Ac1 Au1 O6 U1 (space group I-4, tetragonal); HSE06 hybrid DFT; computed band gap 3.27 eV